Calculated properties

Task: estimate the r²SCAN result for MnNa₂S₂ [Ibam].
Answer: density ρ 2.59 g/cm³ and E_coh 3.53 eV atom⁻¹

Task: estimate the r2SCAN+rVV10 result for Tl₂PoSe₄ [C2/m].
Answer: density ρ 7.44 g/cm³, decomposition energy ΔE_d (compound minus competing phases) 13 meV atom⁻¹ and E_coh 2.81 eV atom⁻¹

Q: What does r²SCAN give for ReTa₂N₂ [I4/mmm]?
A: The density ρ is 16.65 g/cm³, the E_coh is 7.61 eV atom⁻¹ and the electronic density of states at the Fermi level N(E_F) is 0.11 per eV per atom.

Q: What does PBE give for TaK₃S₄ [Cmc2₁]?
A: The density ρ is 2.89 g/cm³, the decomposition energy ΔE_d (compound minus competing phases) is 16 meV atom⁻¹ and the E_coh is 4.15 eV atom⁻¹.

Q: What does r²SCAN give for GaCoPt₂ [P4/mmm]?
A: The density ρ is 15.34 g/cm³, the E_coh is 5.14 eV atom⁻¹ and the electronic density of states at the Fermi level N(E_F) is 0.45 per eV per atom.

Q: What does PBE give for Li2PdAl [F-43m]?
A: The density ρ is 4.30 g/cm³, the decomposition energy ΔE_d (compound minus competing phases) is -49 meV atom⁻¹, the E_coh is 3.12 eV atom⁻¹ and the electronic density of states at the Fermi level N(E_F) is 0.38 per eV per atom.

Task: estimate the r2SCAN+U result for NiAgF₄ [P2₁/c].
Answer: density ρ 5.35 g/cm³ and decomposition energy ΔE_d (compound minus competing phases) 23 meV atom⁻¹

Task: estimate the r2SCAN+rVV10 result for W₂NCl₈ [P-1].
Answer: density ρ 4.15 g/cm³, decomposition energy ΔE_d (compound minus competing phases) -23 meV atom⁻¹ and E_coh 4.00 eV atom⁻¹